crystal, theory, remark, conduction band offset of B₀.₆Dy₀.₄O₀.₉₁N₀.₃₉ with respect to 4H-SiC [eV]
a-B₀.₆Dy₀.₄O₀.₉₁N₀.₃₉ on a 4H-SiC substrate, r²SCAN with hybrid band edges, a learned potential made the glass; this method failed a lab check: barrier for electrons; 4f levels left out, 1.079